Simulation summary

adsorbate-free Rh(111), surface Rh atom (bonded to 9 Rh, and to N of the adsorbate; 0.2 Å above the adsorbate-free surface's top heavy atom; one of 2 alike) beside the adsorbed product of the step Hf(NMe2)4 → Hf(NMe2)3* + NMe2*, surface concentration Γ = 1.01 nm⁻² by r²SCAN on r²SCAN+rVV10 geometries (remark: the product may have lower forms) → Q_Bader of Rh (ground state) 0.09 e, final-state partial charge on Rh from Bader analysis, including the charge of the core hole -0.03 e, difference between the highest and lowest initial-state Rh 3d5/2 shifts of like atoms 0.15 eV